{"compound": "BaPt₃As", "space_group": "Cmcm", "method": "MACE-MPA-0 (machine-learned potential)", "enthalpy of formation [eV/atom]": -0.64}
{"compound": "FeBi₂F₈(001) surface", "space_group": "C2/m", "system": "8.8 Å slab", "method": "PBEsol+DMFT", "largest local d moment surviving at long times in the paramagnet [μ_B]": 3.921, "largest unscreened (instantaneous) d-shell local moment [μ_B]": 3.932}